Computed values

Q: What does RPBE give for a supported W_2 cluster on bare c-TaN(100) with a distorted substrate (lowest-energy structure found, unreacted with the surface) (remark: the same calculation in r2SCAN+rVV10 missed its lab check; rests on an intact structure that is metastable against reacting with the surface; a soft, vacancy-free slab, unlike the real crystal)?
A: The energy gain per atom on clustering of isolated adatoms (positive if clustering is favourable) is 0.93 eV, the single-atom removal energy, referenced to an isolated adatom on the surface is 1.85 eV, the E_form per atom (vs. bulk metal) is 3.00 eV and the binding energy per atom relative to free atoms (positive = bound) is 4.65 eV.

Task: estimate the r2SCAN result for a vacancy of Si next to interstitial H in zinc-blende SiGe (space group F-43m) (an ordered alloy, charge +1, C3v symmetry, local vibrational mode: the highest of 2, mainly a stretch of Ge-H) (remark: a nearby empty level may soften the modes too much; the cell may be too small).
Answer: anharmonic fundamental frequency in the independent-mode approximation 1830 cm-1, first overtone ν_02 (anharmonic) 3469 cm-1, anharmonic fundamental frequency with H replaced by D 1337 cm-1, anharmonic H/D frequency ratio 1.369 and percentage change in wavenumber from harmonic to anharmonic -7.9 %

Task: estimate the r2SCAN+rVV10 result for α-cristobalite SiO2(101) hydroxylated with 4.9 single silanols per nm², with F in place of 4.9 OH per nm² (periodic surface cell, 1.63 nm² in area) (remark: from a provisional projection).
Answer: mean F-Si ICOHP for added F bonded to 1 Si -9.21 eV and average F–Si ICOBI of added F atoms coordinated to 1 Si 0.69

Q: What does r2SCAN + Boltzmann transport with a constant mean free path give for SrCd2 (space group Imma) (relaxed using the r2SCAN functional, a the shortest axis and c the longest) (remark: this method missed its lab check; the bands' parts of the mean Hall coefficient nearly cancel, so unequal scattering could change even its sign)?
A: The ordinary R_H at 295 K (H ∥ a, low-field limit, negative if electron-like) is -2.27 ×10⁻¹⁰ m³/C, the low-field ordinary Hall constant at 295 K for a field applied along the b direction (positive if hole-like) is 2.39 ×10⁻¹⁰ m³/C, the low-field ordinary R_H (295 K, H ∥ c) is 0.784 ×10⁻¹⁰ m³/C and the orientation-averaged normal Hall coefficient at 295 K (low field, negative for n-type conduction) is 0.301 ×10⁻¹⁰ m³/C.